Experiment gives undoped ZnSnP2 (chalcopyrite, I-42d) a band gap of 1.66 eV (at Γ). According to GW (G₀W₀@r²SCAN), Co substituting for Zn in chalcopyrite ZnSnP2 (I-42d) (12.5% Co) has a calculated largest spacing between adjacent energy levels near the Fermi level of 1.029 eV and a calculated energy gap between occupied and unoccupied states of 1.029 eV.
At the HSE level, the point defect V_Hg[0] (site 2 of 3) in ZnHg3Cd2Se6 (No. 156) (supercell size: 36 atoms) (remark: doubtful) shows a net spin magnetic moment per cell of 0.000 Bohr magnetons.